Calculations on lead incorporated on the bismuth sublattice in Ir$_{2}$GaBiS$_{6}$ (P2$_{1}$/m) with r2SCAN with HSE06 band edges yield a transition level above valence band (0/-1) of 0.04 eV and a transition level below conduction band (0/-1) of 1.61 eV.
With HSE06, we obtain for the (100) face of Al$_{5}$AgSe$_{8}$ (P$\bar{4}$2m) (terminated by half a layer of AgAl$_{2}$ over 2 Se, from the bulk band edges) an electron affinity of 4.10 eV.
Calculations on a hydrogen interstitial in TeSeO$_{4}$ (Cc) with HSE06 yield a transition level above valence band (+1/-1) of 2.78 eV and a transition level below conduction band (+1/-1) of 1.41 eV.
With r2SCAN, we obtain for the (001) face of Nb$_{4}$O$_{5}$ (P4$_{2}$/nmc) (terminated by 2 Nb over 5 O) a tensile surface stress averaged over directions of 1.3 N/m.
With r2SCAN+rVV10 with HSE06 band edges, we obtain for the antimony self-interstitial in chalcostibite CuSbS$_{2}$ (remark: further charges may be stable) a zero phonon line (hole capture at charge -1) of 0.89 eV, a relaxation energy (hole capture at charge -1) of 0.21 eV, a mean phonon energy (hole capture at charge -1) of 18 meV, a lower bound on the Huang Rhys factor (hole capture at charge -1) of 11.8, a classical barrier to nonradiative capture (hole capture at charge -1) of 0.56 eV and an emission peak if radiative (hole capture at charge -1) of 0.68 eV.
Calculations on aluminum incorporated on the zinc sublattice in sanmartinite (WZnO$_{4}$) with r2SCAN with HSE06 band edges (remark: further charges may be stable) yield a zero phonon line (hole capture at charge 0) of 3.91 eV, a relaxation energy (hole capture at charge 0) of 0.65 eV, a mean phonon energy (hole capture at charge 0) of 84 meV, a lower bound on the Huang Rhys factor (hole capture at charge 0) of 7.8, a classical barrier to nonradiative capture (hole capture at charge 0) of 4.05 eV and an emission peak if radiative (hole capture at charge 0) of 3.26 eV.
With HSE06, we obtain for strontium incorporated on the hafnium sublattice complexed with yttrium incorporated on the hafnium sublattice in ordered Hf$_{0.5}$Zr$_{0.5}$O$_{2}$ (Pc) (an ordered alloy) a binding energy (positive if they attract) (Sr_Hf(0) + Y_Hf(-1) → Sr_Hf–Y_Hf(-1)) of 0.18 eV and a binding energy (positive if they attract) (Sr_Hf(-2) + Y_Hf(-1) → Sr_Hf–Y_Hf(-3)) of -0.36 eV.
With HSE06, we obtain for phosphorus incorporated on the sulfur sublattice in TaKS$_{5}$ (P2$_{1}$/c) (site 4e at 0.45 0.08 0.05) a transition level above valence band (+1/0) of 0.69 eV, a transition level below conduction band (+1/0) of 1.74 eV, a transition level above valence band (0/-1) of 1.03 eV and a transition level below conduction band (0/-1) of 1.39 eV.
With r2SCAN, we obtain for Sb at infinite dilution in CuAu-I-type PtMn (remark: it replaces Mn; with a chemical potential of -1.23 eV for the replaced atom) a heat of solution from its element of 1.01 eV.
With HSE06, we obtain for Si on Al's site next to a vacancy of Al in wurtzite AlN (P63mc) a transition level above valence band (-1/-2) of 2.42 eV and a transition level below conduction band (-1/-2) of 3.18 eV.
Calculations on praseodymium incorporated on the scandium sublattice in thortveitite (Sc$_{2}$Si$_{2}$O$_{7}$) (in the growth that favours it most) with r2SCAN with HSE06 band edges yield a formation energy with Fermi level in mid gap of 0.69 eV.
With r2SCAN, we obtain for the (10$\bar{1}$0) face of InPtTh (P$\bar{6}$2m) (terminated by In over Pt) a work function of 4.32 eV.
Calculations on a neutral vacancy on the titanium sublattice in Rh$_{3}$RuTi$_{4}$ (P4/mmm) (site 2g at 0 0 0.38, Ti-rich) with r2SCAN yield a unrelaxed formation energy of 1.64 eV and a change of net moment of 0.0 μB.
Calculations on Ru migration by the interstitial mechanism in InGaAs2 (P-4m2) (ordered zinc-blende, charge +2) with r2SCAN (remark: At the highest saddle the closed shell isn't the lowest electronic state; If the spin changes on the way, to 2 unpaired electrons, the barrier in r2SCAN could be as low as 0.74 eV; If the spin changes on the way, to 2 unpaired electrons, the barrier in HSE06 could be as low as 0.81 eV) yield a migration barrier (within the (0 0 1) plane) of 0.88 eV and a upper bound on the migration barrier (in all three dimensions) of 1.28 eV.
Calculations on a copper interstitial in Si with HSE06 yield a transition level above valence band (+1/0) of 1.03 eV and a transition level below conduction band (+1/0) of 0.11 eV. In experiments on Si (Fd-3m), the defect level below the conduction band is 0.15 eV (for Cu, donor, interstitial Cu).
Calculations on a random solid solution of CuBS$_{0.75}$Se$_{1.25}$ (I$\bar{4}$2d) with r2SCAN yield a formation energy of -0.27 eV per atom.